First-principles data

| formula | space group | system | functional | remark | E_form [eV/atom] |
|---|---|---|---|---|---|
| Pt3Al3Ti2 | R-3m, rhombohedral | 2 + 2 superlattice | r²SCAN+SOC | - | -0.75 |
| AgFeCo8 | P2/m, monoclinic | 1 + 1 superlattice | MACE-MPA-0 (machine-learned potential) | - | 0.16 |
| UCo4Sn | F-43m | - | r2SCAN meta-GGA | doubtful: it includes the strain energy of another functional's geometry | 0.08 |
| TlCaSCl | - | sheet | LAK | doubtful: it includes the strain energy of another functional's geometry | -1.82 |
| SrFeO2 | Cmcm | - | DFT (PBEsol) | doubtful | -1.93 |
| ZrGe2 | Cmcm, orthorhombic | - | DFT (PBEsol) | - | -0.71 |
| PdAuIn3 | P2/c | 2 + 2 superlattice | PET-OMat-S (machine-learned potential) | - | -0.31 |
| Cd2Au2ScY | P4mm, tetragonal | 2 + 2 superlattice | DFT (PBEsol) | - | -0.54 |
| ordered Zr0.5Ti0.5Ir2Cu | P4/mmm, tetragonal | 1 + 1 superlattice | DFT (PBEsol) | - | -0.53 |
| NiRhSrSb2 | P4/nmm, tetragonal | - | r2SCAN meta-GGA | - | -0.69 |
| Lu4Sb2BiAs | R-3m, rhombohedral | 1 + 1 superlattice | SOGGA11 | doubtful: it includes the strain energy of another functional's geometry | -1.31 |
| WTiSi2O8 | Pmm2, orthorhombic | 2 + 2 superlattice | MS1 | doubtful: it includes the strain energy of another functional's geometry | -2.46 |
| CoSeS | Pmn21 | - | r2SCAN meta-GGA | - | -0.40 |
| SmLiTe2 | R-3m, rhombohedral | - | PET-OMat-S (machine-learned potential) | - | -1.31 |
| RuGe | Pm-3m, cubic | - | RPA@r²SCAN | - | -0.24 |
| PtW | Pmma, orthorhombic | - | r²SCAN-L | doubtful: it includes the strain energy of another functional's geometry | -0.18 |